Calculated properties

hydroxylated monoclinic HfO2(-111), with 2.3 terminal OH and 2.3 bridging OH per nm², O atom (in C4H13N2OZr; bonded to H and Zr) of the adsorbed product of the step O-Zr(NMe2)3* + H2O → O-Zr(NMe2)2(OH)* + HNMe2 (earlier: Zr(NMe2)4 binds at O-H and loses NMe2 as HNMe2), coverage 0.76 per nm²
functional: r²SCAN ΔSCF on r²SCAN+rVV10 geometries
remark: its lab check passed, but had no case like this; the product may have lower forms
core-level O 1s binding energy (from the vacuum level of the adsorbate-free surface, calibrated to one measured line): 536.63 eV
core-level O 1s binding-energy shift (relative to the substrate's own line): 1.43 eV
initial-state part of the O 1s shift (relative to the substrate's own line): 0.17 eV
final-state (screening) part of the O 1s shift (relative to the substrate's own line): 1.26 eV